Calculated properties

| Compound | System | Theory | Remark | Work function [eV] |
|---|---|---|---|---|
| SnSeTe | sheet | PBE | doubtful | 5.14 |
| Ni2PClBr2 | two-dimensional crystal, uniaxially strained in-plane by +3%, normal to a shortest lattice vector | RPBE | doubtful | 5.71 |
| MgFeClBr3 | two-dimensional crystal, uniaxially strained in-plane by +4%, normal to a shortest lattice vector | PBEsol | - | 5.24 |
| SnGeIn4Te8 | sheet | PBEsol | - | 5.09 |
| VOBr | two-dimensional crystal, in-plane ε_xx = ε_yy = -0.75% | PBEsol | - | 4.89 |
| vanadium chloride VCl3 | two-dimensional crystal, in-plane ε_xx = ε_yy = +4.5% | PBEsol | - | 5.72 |
| molybdenum rhenium selenide MoReSe4 | two-dimensional crystal | PW91 | - | 4.34 |
| GeBi2Se2Te2 | two-dimensional crystal, uniaxially strained in-plane by +2%, normal to a shortest lattice vector | PBE | doubtful | 4.53 |
| GeSb2S4 | sheet | LDA | doubtful | 6.01 |
| TiSSe | two-dimensional crystal | LDA | - | 5.67 |
| ordered Zr0.5Ti0.5Te2 | two-dimensional crystal, in-plane ε_xx = ε_yy = +0.75% | PBEsol | - | 4.90 |
| ordered PtSe0.5Te0.5 | two-dimensional crystal | LDA | doubtful | 4.81 |